First-principles data

Formula, Symmetry, System, Method, Surface energy per unit area [J/m2]
Hf₃SnN(130) surface, "Cmcm, no. 63", -, DFT-r2SCAN, 1.42
Sc₄In₂O(001) surface, "I4/mmm, no. 139", -, r2SCAN+rVV10, 0.92
Mg₃Zn₁₂SnS₁₆(211) surface, "I4̄3m, no. 217", -, DFT-r2SCAN, 0.59
Nb3Si, I-4, (231) surface, DFT-r2SCAN, 2.46